Simulation summary

## MgFeVMoO<sub>8</sub> (#10), temperature: 300, grain: 50
Boltzmann equation in PET-OMat, on a structure that the potential relaxed and DFT didn't results
average lattice thermal conductivity at 300 K for a grain size of 50 nm (BTE, machine-learning potential): 3.42 W/m·K